DFT results

Within GGA-PBE, AlB2-type LuB₂ is found to have a basal-plane ρλ of 9.953 10⁻¹⁶ Ω m² and a ρ_0λ along c of 11.96 10⁻¹⁶ Ω m².